Computed values

At the PBEsol level, H migration by the interstitial mechanism in 4H-SiC (P63mc) (path: the lowest for long-range travel within one plane, charge +1) (remark: a rival form or path lies close; not checked against measurements) shows a minimum eigenvalue of ΔP$_{ij}$ = P$_{ij}$(saddle) − ⟨P$_{ij}$(ground state)⟩, averaged over orientations, P being the elastic dipole tensor (positive for expansion) of -5.4 eV, a ΔP$_{2}$ (ΔP$_{1}$ ≤ ΔP$_{2}$ ≤ ΔP$_{3}$), principal values of the saddle-point elastic dipole minus the orientation-averaged ground-state dipole, positive = expansive of 0.2 eV and a max. principal value of the migration dipole tensor, transition state minus orientational average of the ground state (> 0 for expansion) of 2.2 eV.
At the HSE06 level, N hopping between interstitial positions in anatase TiO$_{2}$ (No. 141) (path: the lowest for long-range travel, charge +3) (remark: not checked against measurements) shows a minimum eigenvalue of ΔP$_{ij}$ = P$_{ij}$(saddle) − ⟨P$_{ij}$(ground state)⟩, averaged over orientations, P being the elastic dipole tensor (positive for expansion) of -4.0 eV, a ΔP$_{2}$ (ΔP$_{1}$ ≤ ΔP$_{2}$ ≤ ΔP$_{3}$), principal values of the saddle-point elastic dipole minus the orientation-averaged ground-state dipole, positive = expansive of -3.0 eV and a max. principal value of the migration dipole tensor, transition state minus orientational average of the ground state (> 0 for expansion) of 3.9 eV.
At the PBEsol level, Vac$_{\mathrm{O}}$-mediated S$_{\mathrm{O}}$ diffusion in quartz (SiO$_{2}$) (No. 154) (path: the lowest for long-range travel along one line, charge 0) (remark: a rival form or path lies close; not checked against measurements) shows a minimum eigenvalue of ΔP$_{ij}$ = P$_{ij}$(saddle) − ⟨P$_{ij}$(ground state)⟩, averaged over orientations, P being the elastic dipole tensor (positive for expansion) of -12.4 eV, a ΔP$_{2}$ (ΔP$_{1}$ ≤ ΔP$_{2}$ ≤ ΔP$_{3}$), principal values of the saddle-point elastic dipole minus the orientation-averaged ground-state dipole, positive = expansive of 4.8 eV and a max. principal value of the migration dipole tensor, transition state minus orientational average of the ground state (> 0 for expansion) of 6.8 eV.
According to PBEsol, Ga hopping between interstitial positions in cubic MgO (No. 225) (path: the lowest for long-range travel, charge +1) (remark: a rival form or path lies close; not checked against measurements) has a minimum eigenvalue of ΔP$_{ij}$ = P$_{ij}$(saddle) − ⟨P$_{ij}$(ground state)⟩, averaged over orientations, P being the elastic dipole tensor (positive for expansion) of -7.9 eV, a ΔP$_{2}$ (ΔP$_{1}$ ≤ ΔP$_{2}$ ≤ ΔP$_{3}$), principal values of the saddle-point elastic dipole minus the orientation-averaged ground-state dipole, positive = expansive of 3.1 eV and a max. principal value of the migration dipole tensor, transition state minus orientational average of the ground state (> 0 for expansion) of 13.1 eV.
According to r²SCAN, Co hopping between interstitial positions in cubic BN (No. 216) (path: the lowest for long-range travel, charge 0) (remark: a rival form or path lies close; not checked against measurements) has a minimum eigenvalue of ΔP$_{ij}$ = P$_{ij}$(saddle) − ⟨P$_{ij}$(ground state)⟩, averaged over orientations, P being the elastic dipole tensor (positive for expansion) of -18.5 eV, a ΔP$_{2}$ (ΔP$_{1}$ ≤ ΔP$_{2}$ ≤ ΔP$_{3}$), principal values of the saddle-point elastic dipole minus the orientation-averaged ground-state dipole, positive = expansive of -5.1 eV and a max. principal value of the migration dipole tensor, transition state minus orientational average of the ground state (> 0 for expansion) of 16.5 eV.
At the r²SCAN level, Cr hopping between interstitial positions in monoclinic HfO$_{2}$ (path: the lowest for long-range travel along one line, charge +3) (remark: a rival form or path lies close; the supercell may bias an open shell's anisotropy; not checked against measurements) shows a minimum eigenvalue of ΔP$_{ij}$ = P$_{ij}$(saddle) − ⟨P$_{ij}$(ground state)⟩, averaged over orientations, P being the elastic dipole tensor (positive for expansion) of 2.1 eV, a ΔP$_{2}$ (ΔP$_{1}$ ≤ ΔP$_{2}$ ≤ ΔP$_{3}$), principal values of the saddle-point elastic dipole minus the orientation-averaged ground-state dipole, positive = expansive of 14.3 eV and a max. principal value of the migration dipole tensor, transition state minus orientational average of the ground state (> 0 for expansion) of 23.0 eV.
At the r²SCAN level, Vac$_{\mathrm{Ti}}$-mediated Ag$_{\mathrm{Ti}}$ diffusion in hexagonal close-packed Ti (path: the lowest for long-range travel within one plane) (remark: a rival form or path lies close; the same calculation in PBEsol missed its lab check) shows a minimum eigenvalue of ΔP$_{ij}$ = P$_{ij}$(saddle) − ⟨P$_{ij}$(ground state)⟩, averaged over orientations, P being the elastic dipole tensor (positive for expansion) of -4.6 eV, a ΔP$_{2}$ (ΔP$_{1}$ ≤ ΔP$_{2}$ ≤ ΔP$_{3}$), principal values of the saddle-point elastic dipole minus the orientation-averaged ground-state dipole, positive = expansive of -1.6 eV and a max. principal value of the migration dipole tensor, transition state minus orientational average of the ground state (> 0 for expansion) of 7.1 eV.
According to r²SCAN, Ga hopping between interstitial positions in wurtzite AlN (No. 186) (path: the lowest for long-range travel within one plane, charge +1) (remark: a rival form or path lies close; not checked against measurements) has a minimum eigenvalue of ΔP$_{ij}$ = P$_{ij}$(saddle) − ⟨P$_{ij}$(ground state)⟩, averaged over orientations, P being the elastic dipole tensor (positive for expansion) of -1.2 eV, a ΔP$_{2}$ (ΔP$_{1}$ ≤ ΔP$_{2}$ ≤ ΔP$_{3}$), principal values of the saddle-point elastic dipole minus the orientation-averaged ground-state dipole, positive = expansive of 2.0 eV and a max. principal value of the migration dipole tensor, transition state minus orientational average of the ground state (> 0 for expansion) of 5.5 eV.
According to PBEsol, Vac$_{\mathrm{Ge}}$-mediated Se$_{\mathrm{Ge}}$ diffusion in diamond-cubic Ge (path: the lowest for long-range travel, charge -2) (remark: the same calculation in r2SCAN missed its lab check) has a minimum eigenvalue of ΔP$_{ij}$ = P$_{ij}$(saddle) − ⟨P$_{ij}$(ground state)⟩, averaged over orientations, P being the elastic dipole tensor (positive for expansion) of -4.6 eV, a ΔP$_{2}$ (ΔP$_{1}$ ≤ ΔP$_{2}$ ≤ ΔP$_{3}$), principal values of the saddle-point elastic dipole minus the orientation-averaged ground-state dipole, positive = expansive of -0.4 eV and a max. principal value of the migration dipole tensor, transition state minus orientational average of the ground state (> 0 for expansion) of 1.7 eV.
At the HSE06 level, Pt hopping between interstitial positions in hexagonal GaN (path: the lowest for long-range travel within one plane, charge 0) (remark: not checked against measurements) shows a minimum eigenvalue of ΔP$_{ij}$ = P$_{ij}$(saddle) − ⟨P$_{ij}$(ground state)⟩, averaged over orientations, P being the elastic dipole tensor (positive for expansion) of -5.4 eV, a ΔP$_{2}$ (ΔP$_{1}$ ≤ ΔP$_{2}$ ≤ ΔP$_{3}$), principal values of the saddle-point elastic dipole minus the orientation-averaged ground-state dipole, positive = expansive of -0.8 eV and a max. principal value of the migration dipole tensor, transition state minus orientational average of the ground state (> 0 for expansion) of 9.8 eV.
At the HSE06 level, In hopping between interstitial positions in wurtzite ZnO (No. 186) (path: the lowest for long-range travel within one plane, charge +3) (remark: depends on the cell's size; not checked against measurements) shows a minimum eigenvalue of ΔP$_{ij}$ = P$_{ij}$(saddle) − ⟨P$_{ij}$(ground state)⟩, averaged over orientations, P being the elastic dipole tensor (positive for expansion) of -2.1 eV, a ΔP$_{2}$ (ΔP$_{1}$ ≤ ΔP$_{2}$ ≤ ΔP$_{3}$), principal values of the saddle-point elastic dipole minus the orientation-averaged ground-state dipole, positive = expansive of 0.9 eV and a max. principal value of the migration dipole tensor, transition state minus orientational average of the ground state (> 0 for expansion) of 3.7 eV.
According to PBEsol, Ga hopping between interstitial positions in monoclinic ZrO$_{2}$ (path: the lowest for long-range travel within one plane, charge +3) (remark: a rival form or path lies close; not checked against measurements) has a minimum eigenvalue of ΔP$_{ij}$ = P$_{ij}$(saddle) − ⟨P$_{ij}$(ground state)⟩, averaged over orientations, P being the elastic dipole tensor (positive for expansion) of -7.9 eV, a ΔP$_{2}$ (ΔP$_{1}$ ≤ ΔP$_{2}$ ≤ ΔP$_{3}$), principal values of the saddle-point elastic dipole minus the orientation-averaged ground-state dipole, positive = expansive of 15.5 eV and a max. principal value of the migration dipole tensor, transition state minus orientational average of the ground state (> 0 for expansion) of 19.6 eV.
According to PBEsol, H migration by the interstitial mechanism in cubic BAs (F-43m) (path: the lowest for long-range travel, charge +1) (remark: not checked against measurements) has a minimum eigenvalue of ΔP$_{ij}$ = P$_{ij}$(saddle) − ⟨P$_{ij}$(ground state)⟩, averaged over orientations, P being the elastic dipole tensor (positive for expansion) of -5.1 eV, a ΔP$_{2}$ (ΔP$_{1}$ ≤ ΔP$_{2}$ ≤ ΔP$_{3}$), principal values of the saddle-point elastic dipole minus the orientation-averaged ground-state dipole, positive = expansive of -2.3 eV and a max. principal value of the migration dipole tensor, transition state minus orientational average of the ground state (> 0 for expansion) of -1.3 eV.
According to HSE06, F migration by the vacancy mechanism in cubic Y2O3 (Ia-3) (path: the lowest for long-range travel, on O's site, paired with a vacancy of O, charge +1) (remark: a rival form or path lies close; not checked against measurements) has a minimum eigenvalue of ΔP$_{ij}$ = P$_{ij}$(saddle) − ⟨P$_{ij}$(ground state)⟩, averaged over orientations, P being the elastic dipole tensor (positive for expansion) of -5.5 eV, a ΔP$_{2}$ (ΔP$_{1}$ ≤ ΔP$_{2}$ ≤ ΔP$_{3}$), principal values of the saddle-point elastic dipole minus the orientation-averaged ground-state dipole, positive = expansive of 0.9 eV and a max. principal value of the migration dipole tensor, transition state minus orientational average of the ground state (> 0 for expansion) of 4.5 eV.
At the r²SCAN level, Cl migration by the interstitial mechanism in zinc-blende GaAs (F-43m) (path: the lowest for long-range travel, charge +1) (remark: a rival form or path lies close; this method missed its lab check) shows a minimum eigenvalue of ΔP$_{ij}$ = P$_{ij}$(saddle) − ⟨P$_{ij}$(ground state)⟩, averaged over orientations, P being the elastic dipole tensor (positive for expansion) of -0.4 eV, a ΔP$_{2}$ (ΔP$_{1}$ ≤ ΔP$_{2}$ ≤ ΔP$_{3}$), principal values of the saddle-point elastic dipole minus the orientation-averaged ground-state dipole, positive = expansive of 0.0 eV and a max. principal value of the migration dipole tensor, transition state minus orientational average of the ground state (> 0 for expansion) of 5.9 eV.
According to PBEsol, Ar hopping between interstitial positions in hexagonal La$_{2}$O$_{3}$ (path: the lowest for long-range travel within one plane, charge 0) (remark: a rival form or path lies close; not checked against measurements) has a minimum eigenvalue of ΔP$_{ij}$ = P$_{ij}$(saddle) − ⟨P$_{ij}$(ground state)⟩, averaged over orientations, P being the elastic dipole tensor (positive for expansion) of -1.9 eV, a ΔP$_{2}$ (ΔP$_{1}$ ≤ ΔP$_{2}$ ≤ ΔP$_{3}$), principal values of the saddle-point elastic dipole minus the orientation-averaged ground-state dipole, positive = expansive of 7.3 eV and a max. principal value of the migration dipole tensor, transition state minus orientational average of the ground state (> 0 for expansion) of 28.4 eV.
According to RPBE, Ni migration by the vacancy mechanism in Mo (Im-3m) (path: the lowest for long-range travel, on Mo's site, paired with a vacancy of Mo) (remark: the same calculation in PBEsol missed its lab check) has a minimum eigenvalue of ΔP$_{ij}$ = P$_{ij}$(saddle) − ⟨P$_{ij}$(ground state)⟩, averaged over orientations, P being the elastic dipole tensor (positive for expansion) of -3.8 eV, a ΔP$_{2}$ (ΔP$_{1}$ ≤ ΔP$_{2}$ ≤ ΔP$_{3}$), principal values of the saddle-point elastic dipole minus the orientation-averaged ground-state dipole, positive = expansive of 0.5 eV and a max. principal value of the migration dipole tensor, transition state minus orientational average of the ground state (> 0 for expansion) of 1.7 eV.
According to r²SCAN, Ti hopping between interstitial positions in diamond (C) (path: the lowest for long-range travel, charge 0) (remark: this method missed its lab check) has a minimum eigenvalue of ΔP$_{ij}$ = P$_{ij}$(saddle) − ⟨P$_{ij}$(ground state)⟩, averaged over orientations, P being the elastic dipole tensor (positive for expansion) of -50.2 eV, a ΔP$_{2}$ (ΔP$_{1}$ ≤ ΔP$_{2}$ ≤ ΔP$_{3}$), principal values of the saddle-point elastic dipole minus the orientation-averaged ground-state dipole, positive = expansive of 25.7 eV and a max. principal value of the migration dipole tensor, transition state minus orientational average of the ground state (> 0 for expansion) of 25.7 eV.
At the HSE06 level, Ca migration by the interstitial mechanism in α-Al2O3 (R-3c) (path: the lowest for long-range travel, charge +2) (remark: not checked against measurements) shows a minimum eigenvalue of ΔP$_{ij}$ = P$_{ij}$(saddle) − ⟨P$_{ij}$(ground state)⟩, averaged over orientations, P being the elastic dipole tensor (positive for expansion) of -11.4 eV, a ΔP$_{2}$ (ΔP$_{1}$ ≤ ΔP$_{2}$ ≤ ΔP$_{3}$), principal values of the saddle-point elastic dipole minus the orientation-averaged ground-state dipole, positive = expansive of -1.4 eV and a max. principal value of the migration dipole tensor, transition state minus orientational average of the ground state (> 0 for expansion) of 44.0 eV.
At the r²SCAN level, Sb migration by the vacancy mechanism in diamond cubic Si (Fd-3m) (path: the lowest for long-range travel, on Si's site, paired with a vacancy of Si, charge -1) (remark: a rival form or path lies close; this method missed its lab check) shows a minimum eigenvalue of ΔP$_{ij}$ = P$_{ij}$(saddle) − ⟨P$_{ij}$(ground state)⟩, averaged over orientations, P being the elastic dipole tensor (positive for expansion) of -9.4 eV, a ΔP$_{2}$ (ΔP$_{1}$ ≤ ΔP$_{2}$ ≤ ΔP$_{3}$), principal values of the saddle-point elastic dipole minus the orientation-averaged ground-state dipole, positive = expansive of 3.3 eV and a max. principal value of the migration dipole tensor, transition state minus orientational average of the ground state (> 0 for expansion) of 3.3 eV.
According to HSE06, Cu migration by the interstitial mechanism in bixbyite In2O3 (Ia-3) (path: the lowest for long-range travel, charge +1) (remark: not checked against measurements) has a minimum eigenvalue of ΔP$_{ij}$ = P$_{ij}$(saddle) − ⟨P$_{ij}$(ground state)⟩, averaged over orientations, P being the elastic dipole tensor (positive for expansion) of -3.3 eV, a ΔP$_{2}$ (ΔP$_{1}$ ≤ ΔP$_{2}$ ≤ ΔP$_{3}$), principal values of the saddle-point elastic dipole minus the orientation-averaged ground-state dipole, positive = expansive of 0.1 eV and a max. principal value of the migration dipole tensor, transition state minus orientational average of the ground state (> 0 for expansion) of 1.0 eV.
At the r²SCAN level, Vac$_{\mathrm{Al}}$-mediated Sn$_{\mathrm{Al}}$ diffusion in face-centered cubic Al (path: the lowest for long-range travel) (remark: the same calculation in PBEsol missed its lab check) shows a minimum eigenvalue of ΔP$_{ij}$ = P$_{ij}$(saddle) − ⟨P$_{ij}$(ground state)⟩, averaged over orientations, P being the elastic dipole tensor (positive for expansion) of -0.5 eV, a ΔP$_{2}$ (ΔP$_{1}$ ≤ ΔP$_{2}$ ≤ ΔP$_{3}$), principal values of the saddle-point elastic dipole minus the orientation-averaged ground-state dipole, positive = expansive of 2.0 eV and a max. principal value of the migration dipole tensor, transition state minus orientational average of the ground state (> 0 for expansion) of 5.9 eV.
According to r²SCAN, Vac$_{\mathrm{Ni}}$-mediated Pt$_{\mathrm{Ni}}$ diffusion in MnP-type NiSi (No. 62) (path: the lowest for long-range travel along one line) (remark: a rival form or path lies close; not checked against measurements) has a minimum eigenvalue of ΔP$_{ij}$ = P$_{ij}$(saddle) − ⟨P$_{ij}$(ground state)⟩, averaged over orientations, P being the elastic dipole tensor (positive for expansion) of 0.3 eV, a ΔP$_{2}$ (ΔP$_{1}$ ≤ ΔP$_{2}$ ≤ ΔP$_{3}$), principal values of the saddle-point elastic dipole minus the orientation-averaged ground-state dipole, positive = expansive of 3.5 eV and a max. principal value of the migration dipole tensor, transition state minus orientational average of the ground state (> 0 for expansion) of 6.6 eV.
According to r²SCAN, Vac$_{\mathrm{Ir}}$-mediated Ta$_{\mathrm{Ir}}$ diffusion in face-centered cubic Ir (path: the lowest for long-range travel) (remark: a rival form or path lies close; the same calculation in PBEsol missed its lab check) has a minimum eigenvalue of ΔP$_{ij}$ = P$_{ij}$(saddle) − ⟨P$_{ij}$(ground state)⟩, averaged over orientations, P being the elastic dipole tensor (positive for expansion) of -4.0 eV, a ΔP$_{2}$ (ΔP$_{1}$ ≤ ΔP$_{2}$ ≤ ΔP$_{3}$), principal values of the saddle-point elastic dipole minus the orientation-averaged ground-state dipole, positive = expansive of 7.2 eV and a max. principal value of the migration dipole tensor, transition state minus orientational average of the ground state (> 0 for expansion) of 21.2 eV.